DFT results

In vacancy near the interface of Al$_2$O$_3$ on cation-terminated In$_{0.5}$Ga$_{0.5}$As(001), 3.3 Å into the In0.5Ga0.5As from interface 2, the lower cation-terminated (001) face of In0.5Ga0.5As against Al2O3, at a site bonded to 4 As, Fermi level at the VBM of In0.5Ga0.5As, against tetragonal In; r2SCAN (remark: one site in one model; includes a wider rearrangement of the stack; the defect moves or rebonds away from this site; not checked against measurements); formation energy of the 0 charge state: 2.64 eV; formation energy of the -1 charge state: 2.27 eV
amorphous In-Ga-Zn oxide (In:Ga:Zn = 10:1:1), Ga atom (bonded to 4 O; 3.82 Å from the defect) at an O vacancy holding one H (charge +1; as H on metal; the missing O was bonded to 2 In and 1 Ga; nearest metals Ga at 2.0 Å, In at 2.3 Å, In at 2.7 Å, Zn at 3.7 Å and Ga at 3.8 Å); LAK on r2SCAN geometries (remark: such values missed their lab check; a learned potential made the glass); ⁷¹Ga quadrupole coupling C_Q (eQV_zz/h): 15.2 MHz
ZnO (zinc oxide), silver atom occupying a zinc lattice site adjacent to an aluminum atom occupying a zinc lattice site, charge +1, spin 1/2, about C1 symmetry, nucleus: Ag with 4 O at 2.10 to 2.40 Å, part of the defect and with the most spin; HSE06 (remark: transition-metal guests' couplings missed their lab check; the orbital term is left out, and may be large); ¹⁰⁷Ag HFC tensor eigenvalue with the smallest absolute value: 72.6 MHz; ¹⁰⁷Ag A-tensor principal component (second largest in magnitude): 93.8 MHz; largest-magnitude principal value of the ¹⁰⁷Ag hyperfine tensor: 166 MHz; core-polarisation contribution to the isotropic ¹⁰⁷Ag hyperfine constant: 15.8 MHz
crystalline InAlP$_2$ (P-4m2) with 3.4×10²⁰ cm⁻³ of Ge impurities at 3.12% In-site occupancy, ordered alloy, periodic array of neutral dopants, at the undoped r2SCAN lattice, no spin-orbit coupling; LAK on r2SCAN geometries (remark: not checked against measurements); valence-band shift ΔE$_v$ relative to the undoped crystal, aligned at the host cores: -0.012 eV; Bloch character retained by the valence band edge: 99 %; VBM weight on Ge: 0.1 %; VBM spin splitting (minority − majority): 0.006 eV; host-core-aligned shift of the conduction band minimum (CBM) with doping: -0.033 eV; spectral weight retained by the conduction band edge: 96 %